the reactant complex of the gas-phase oxygen transfer MoCp(CO)(NO) + N2O → MoOCp(CO)(NO) + N2 (singlet spin state) was studied in ωB97X-D3(BJ), where its N-O distance (bond that the reaction breaks) equals 1.18 Å, its N-O Mayer bond order (bond that the reaction breaks) equals 1.82, its Mo-O distance (bond that the reaction forms) equals 4.42 Å and its Mo-O Mayer bond order (bond that the reaction forms) equals 0.02.

the reactant complex of the gas-phase oxygen transfer Ir(EtCp)(CO) + N2O → IrO(EtCp)(CO) + N2 (triplet spin state) was studied in ωB97X-D3(BJ), where its N-O distance (bond that the reaction breaks) equals 1.23 Å, its N-O Mayer bond order (bond that the reaction breaks) equals 1.55, its Ir-O distance (bond that the reaction forms) equals 3.36 Å and its Ir-O Mayer bond order (bond that the reaction forms) equals 0.07.

the RC of CuI + N2O -> CuOI + N2 (gas-phase oxygen transfer) (singlet spin state) was studied in ωB97X-D3(BJ), where its N-O distance (bond that the reaction breaks) equals 1.17 Å, its N-O Mayer bond order (bond that the reaction breaks) equals 1.89, its Cu-O distance (bond that the reaction forms) equals 4.19 Å and its Cu-O Mayer bond order (bond that the reaction forms) equals 0.00.